hexagonal zinc telluride [P63mc, hexagonal], +3% biaxial strain in the (0001) plane / GGA-PBEsol / length of lattice vector a 4.409 Å / unit-cell edge length c 6.935 Å / calculated density 5.489 g/cm³ / mean nearest-neighbour distance 2.642 Å / d_min(Te–first shell) 2.642 Å / maximum first-shell bond length around tellurium 2.676 Å [observed: unstrained ZnTe (wurtzite, P63mc): a = 4.31, c = 7.09 Å (298 K); unstrained ZnTe (zincblende, F-43m): density = 5.7 g/cm³]
rhombohedral GeIn2Te4 [R-3m, rhombohedral] / GGA-PBEsol / length of lattice vector a 4.178 Å / unit-cell edge length c 39.08 Å / calculated density 6.852 g/cm³ / mean nearest-neighbour distance 2.911 Å